DFT results

compound	symmetry	case	functional	remark	result
lutetium sulfide	Pnma	uniaxially strained by -1% along [001]	r2SCAN	-	hole conductivity effective mass (directional harmonic mean) 0.545 mₑ; strain energy 0.619 meV atom⁻¹; σ_uniaxial (tensile > 0) -0.689 GPa
InScBrI3	P1	-	rVV10	doubtful: it relaxed to a cell whose proportions differ from the given one's by over 8%	hole conductivity effective mass (directional harmonic mean) 0.976 mₑ
Mg7 S5 Se2	R3̄m	-2.4% (0001) biaxial strain, out-of-plane dimension fixed	PBEsol	-	hole conductivity effective mass (directional harmonic mean) 0.489 mₑ; strain energy 12.76 meV atom⁻¹; half-trace of the in-plane stress tensor (compression negative) -4.906 GPa
B1 Ba2 Br1 O3	P321	-	LAK	doubtful	hole conductivity effective mass (directional harmonic mean) 5.843 mₑ